Calculated properties

CH3O adsorbed on Ru(10-15) precovered with 1.8 (Cp) per nm², 1.69 nm² cell
functional: rev-vdW-DF2
remark: this method missed its lab check on clean surfaces; the clean surface's cell may differ in width
change in adsorption energy relative to the clean surface (positive = weaker binding): 0.11 eV